Simulation summary

When ordered PuGa1.5Al0.5 [P6_3/mmc, No. 194] is calculated with r2SCAN, the bulk modulus is 81 GPa.

We ran r2SCAN on Mg2Ge2As3P [C2, No. 5] and found that its bulk modulus is 62 GPa.

When Ni3O5B [Pbam, No. 55] is calculated with r2SCAN+U, the bulk modulus is 192 GPa.

When SnPb3Te4 [Pm-3m, No. 221] is calculated with r2SCAN+rVV10, the bulk modulus is 45 GPa.

When Sc3GeS2 [Immm, No. 71] is calculated with PBEsol, the bulk modulus is 97 GPa.

We ran r2SCAN on MoGdO4Br [P-1, No. 2] and found that its bulk modulus is 54 GPa.

When BiAs [R3m, No. 160] is calculated with r2SCAN+D4, the bulk modulus is 44 GPa.

When InAgGeSe4 [I-4, No. 82] is calculated with r2SCAN+rVV10, the bulk modulus is 37 GPa.

We ran r2SCAN+rVV10 on BeMgS2 [I-42d, No. 122] and found that its bulk modulus is 77 GPa.

When Cd3Ni2La2 [Cmmm, No. 65] is calculated with r2SCAN, the bulk modulus is 58 GPa.

When chalcopyrite CuGaS2 [I-42d] is calculated with r2SCAN, the bulk modulus is 86 GPa. As measured, CuGaS2 (I-42d) has a bulk modulus of 97 GPa (chalcopyrite).

We ran r2SCAN on Zn2Cu5Si [I4/mmm, No. 139] and found that its bulk modulus is 147 GPa.

We ran r2SCAN+D4 on CdAs2 [P-3m1, No. 164] and found that its bulk modulus is 56 GPa.

When stillwellite-type BaBAsO5 is calculated with r2SCAN, the bulk modulus is 84 GPa.

When SnSiO3 [P2/c] is calculated with r2SCAN+rVV10, the bulk modulus is 49 GPa.

When Zr5CaO11 [Cmcm, No. 63] is calculated with r2SCAN, the bulk modulus is 149 GPa.